{"formula": "Cl1 O2 Rb1", "sg": "C2/c", "xc": "DFT (PBEsol)", "ρ [g/cm³]": 2.665, "average nearest-neighbour interatomic distance [Å]": 1.895, "lattice constant a [Å]": 7.391, "lattice constant b [Å]": 7.344, "unit-cell parameter c [Å]": 7.533, "∠(a, c) of the conventional cell [deg]": 111.2}